Simulation summary

| Compound | Case | Method | Remark | Reactant adsorption energy (negative if bound) [eV] | ΔE (separated reactants → separated products) [eV] |
|---|---|---|---|---|---|
| α-cristobalite SiO2(101) slab terminated by 4.9 single Si–OH groups per nm² of surface | etch step (*O)3Si(CH3) + Cl(g) → (*O)3Si(CH2•) + HCl(g) (Cl• taking H), periodic slab with a lateral area of 1.63 nm² | r2SCAN+rVV10 | not checked against measurements; without the halogen atom's spin-orbit coupling | -0.38 | -0.03 |